{"formula": "B2 TiRu", "sg": "Pm-3m", "case": "Sn substituting for Ti, 1 in 16", "xc": "PBEsol", "density of states within about 0.4 eV of the Fermi energy [states/eV per atom]": 0.269}
{"formula": "NaLa₂FeO₆", "sg": "R3̄", "case": "manganese at the iron position, 1/4 substitution", "xc": "r2SCAN", "remark": "doubtful", "substitution energy [eV]": -0.74}
{"formula": "In₅PAs₃Sb(100) slab", "sg": "Imm2", "case": "film thickness 8.7 Å", "xc": "HSEsol", "computed E_g (direct) [eV]": 1.208}
{"formula": "V₃Mo₂", "sg": "R3̄m", "case": "neutral vanadium vacancy (next to 7 Mo and 7 V), 35-atom supercell", "xc": "r2SCAN", "density of states within about 0.4 eV of the Fermi energy [states/eV per atom]": 0.913}